## TaNb2MoGe8 (#6), neutral native tantalum interstitial, 24-atom cell
SG4 results
mean density of states in a window of roughly ±0.4 eV centred on EF: 0.258 states/eV per atom

## Cu7In6 (10-11) (#166), 4.4 Å film
r2SCAN results
WF: 4.26 eV

## Pt4Pd4Bi (#139)
HSE06 results
remark: doubtful: it includes the strain energy of another functional's geometry
enthalpy of formation: -0.20 eV atom⁻¹

## InAl5P4Sb2 (#156), neutral indium on the phosphorus site (site 4 of 4), 48-atom cell
r2SCAN results
mean density of states in a window of roughly ±0.4 eV centred on EF: 0.141 states/eV per atom

## La3NPBi (110) (#11), 7.7 Å film
PBEsol results
γ_surf: 0.79 J m⁻²

## GaAl2PSb2 (100) (#44), 8.4 Å film
PBEsol results
γ_surf: 0.62 J m⁻²

## CrTe2I (C2/m), sheet, 1 layer
LDA results
maximum atom-resolved spin moment: 3.490 Bohr magnetons

## σ-nickel(II) pyrophosphate (010), 14.7 Å film
r²SCAN+rVV10 results
remark: not the ground state
ionization potential (IP): 7.05 eV

## Zr2Ti3Si4 (P21/c), (010) surface, 6.8 Å film
PBEsol results
calculated electronic band gap: 0.00 eV

## WN2 (P6422)
PBEsol results
enthalpy of formation: -0.21 eV atom⁻¹

## IrCoCuAl, (110)-oriented film, about 8 Å thick, with Ru for the outermost Al
HSE06 results
remark: doubtful
WF: 4.92 eV

## K4H3Cl (Cmmm)
HISS results
calculated widest gap in the density of states around EF: 5.153 eV
calculated energy gap between occupied and unoccupied states: 5.153 eV